{"compound": "Ge atom inserted into amorphous Zr2Al2O7", "system": "q = +1, EF = Eg/2 above the VBM, average of the lowest-energy sites of all cells", "method": "r2SCAN", "remark": "not checked against measurements; a learned potential made the glass; charge or spin leaves the guest in some cells", "E_sol vs. bulk Ge [eV]": 2.36, "insertion energy relative to an isolated Ge atom [eV]": -1.51}
{"compound": "hexagonal niobium(III) nitride", "space_group": "P-6m2", "system": "Cr on the Nb site (Cr_Nb)", "method": "optB86b-vdW on r²SCAN geometries", "remark": "not checked against measurements", "Cr impurity formation energy, referenced to bulk Cr and bulk Nb [eV]": 1.87}